DFT results

According to derived from the Bethe-Salpeter equation (on r2SCAN's bands) and from G0W0 with the Bethe-Salpeter equation (from r2SCAN), (S6)(As4O6) (R-3m) has an exciton singlet–triplet splitting normalised by the singlet energy of 11 %. At the derived from the Bethe-Salpeter equation (on r2SCAN's bands) and from G0W0 with the Bethe-Salpeter equation (from r2SCAN) level, AsCl5 (Pmmn) shows an exciton singlet–triplet splitting normalised by the singlet energy of 13 %.